Calculated properties

## Bi-I, (10-10)-plane biaxial strain: +2%
r²SCAN+D3(BJ) results
density of states within about 0.2 eV of the Fermi energy: 0.087 states/eV per atom

## PdMn (space group P4/mmm), under 6 GPa
PBEsol results
remark: not the ground state; doubtful: the average over energy may be far from the value at the Fermi level itself, and can even change the other way
density of states within about 0.2 eV of the Fermi energy: 0.535 states/eV per atom

## Sc<sub>2</sub>SiSe (space group R-3m)
TM results
density of states within about 0.2 eV of the Fermi energy: 0.257 states/eV per atom
mean carrier speed at the Fermi energy: 4.947 10⁵ m/s

## Sn<sub>4</sub>Au<sub>3</sub>CuLa<sub>2</sub> (space group P-4m2), (110)-plane biaxial strain: +1.6%
PBEsol results
density of states within about 0.2 eV of the Fermi energy: 0.411 states/eV per atom
E<sub>strain</sub>: 4.679 meV/atom
average in-plane stress (σ<sub>xx</sub> + σ<sub>yy</sub>)/2 (tensile > 0): 2.072 GPa

## HgPbTe<sub>2</sub> (space group Amm2)
vdW-DF2 results
density of states within about 0.2 eV of the Fermi energy: 0.542 states/eV per atom

## Ga<sub>4</sub>Ir<sub>2</sub>Sc (space group R-3m)
r²SCAN+rVV10 results
density of states within about 0.2 eV of the Fermi energy: 0.409 states/eV per atom

## AlHgY<sub>2</sub> (space group P4/mmm)
LDA results
density of states within about 0.2 eV of the Fermi energy: 0.618 states/eV per atom
mean carrier speed at the Fermi energy: 3.353 10⁵ m/s

## MoTi<sub>4</sub>HfSi<sub>4</sub> (space group P4/m)
r2SCAN results
density of states within about 0.2 eV of the Fermi energy: 0.437 states/eV per atom

## B20 PtAl (space group P213), -1.6% uniaxial strain along [001]
PBEsol+SOC results
density of states within about 0.2 eV of the Fermi energy: 0.196 states/eV per atom
E<sub>strain</sub>: 2.703 meV/atom
uniaxial stress (tension positive): -3.793 GPa

## Sn<sub>4</sub>Se<sub>3</sub>Te<sub>5</sub>, ultrathin sheet
r²SCAN+rVV10 results
density of states within about 0.2 eV of the Fermi energy: 0.209 states/eV per atom

## Pt<sub>4</sub>ZrHfSc<sub>2</sub>La<sub>2</sub> (space group C222), [100], [001] shear strain component = +6.75%
r2SCAN results
density of states within about 0.2 eV of the Fermi energy: 0.876 states/eV per atom
E<sub>strain</sub>: 16.43 meV/atom
tangential stress: 3.256 GPa

## SnInSc<sub>4</sub>C<sub>2</sub> (space group P-6m2), at the lattice parameters of Ti<sub>4</sub>InSnC<sub>2</sub>
LDA results
density of states within about 0.2 eV of the Fermi energy: 0.420 states/eV per atom

## Pt<sub>3</sub>S<sub>3</sub>TeSe<sub>2</sub> (space group Cm), (001)-plane biaxial strain: +0.8%
PBEsol results
density of states within about 0.2 eV of the Fermi energy: 0.169 states/eV per atom
E<sub>strain</sub>: 1.038 meV/atom
average in-plane stress (σ<sub>xx</sub> + σ<sub>yy</sub>)/2 (tensile > 0): 1.077 GPa

## Bi<sub>2</sub>CoLa<sub>4</sub> (space group Cmmm)
HSE12 results
density of states within about 0.2 eV of the Fermi energy: 0.488 states/eV per atom
ΔE (vs. I4/mmm phase): 77.08 meV/atom

## GaZnCoIr (space group F-43m)
PBEsol results
density of states within about 0.2 eV of the Fermi energy: 0.424 states/eV per atom
mean carrier speed at the Fermi energy: 5.320 10⁵ m/s
Hill shear modulus: 85.36 GPa
E<sub>Hill</sub>: 226.6 GPa
elastic stiffness constant C<sub>11</sub>: 293.6 GPa
elastic stiffness constant C<sub>12</sub>: 181.0 GPa

## Co<sub>2</sub>Ca<sub>2</sub>N<sub>3</sub> (space group C2/m), under 10 GPa
r2SCAN results
density of states within about 0.2 eV of the Fermi energy: 0.501 states/eV per atom
spin polarization around the Fermi energy: -26.15 %
maximum spin magnetic moment on a single atom: 0.631 μ_B